DFT results

amorphous Si3N4 with 4.3 NH2 and 4.3 NH per nm², reaction [C2HN3]H* + RuO4 → [C2HN3]ORuO2(OH)* at a full inhibitor layer of 1,2,4-triazole (bound by triazole + NH2* → C2H2N3* + NH3; 3.4 per nm²), 1.16 nm² cell, gas at 10 Pa by transition-state theory on r2SCAN+rVV10 (remark: not checked against measurements; its edge-sharing tetrahedra may be unusually reactive; one patch of a glass that a learned potential made; the slab has a lower form; with estimated vibrations) -> log10 of the net rate per site in s⁻¹, ignoring competing reactions (150 °C) -7.1, log10 of the net rate per site in s⁻¹, ignoring competing reactions (250 °C) -5.7, log10 of the net rate per site in s⁻¹, ignoring competing reactions (350 °C) -4.7